Calculated properties

| crystal | case | method | remark | binding energy of occupied level 13 (counted from the highest, with levels of like energy grouped) [eV] | binding energy of occupied level 14 (counted from the highest, with levels of like energy grouped) [eV] | binding energy of occupied level 15 (counted from the highest, with levels of like energy grouped) [eV] | binding energy of occupied level 16 (counted from the highest, with levels of like energy grouped) [eV] | binding energy of occupied level 17 (counted from the highest, with levels of like energy grouped) [eV] | binding energy of occupied level 18 (counted from the highest, with levels of like energy grouped) [eV] |
|---|---|---|---|---|---|---|---|---|---|
| gaseous RhCp(C2H4)2 | name: (cyclopentadienyl)bis(ethylene)rhodium | G0W0@ωB97X-D3(BJ)//ωB97X-D3(BJ) | not checked against measurements | 13.9 | 14.3 | 14.3 | 14.9 | 16.0 | 17.6 |